crystal, system, method, net atomic charge of nickel in the Hirshfeld scheme [e], Hirshfeld charge on the vinyltrimethylsilane ligand [e], Hirshfeld charge on each CO ligand [e], Hirshfeld ρ_s(Ni), Hirshfeld spin population on the vinyltrimethylsilane ligand, sum of the C and O Hirshfeld spin populations in each carbonyl ligand
gaseous Ni(vtms)(CO)3⁺, "doublet, cation of: tricarbonyl(vinyltrimethylsilane)nickel", ωB97X-D3(BJ), 0.16, 0.27, 0.18, 0.95, 0.01, 0.01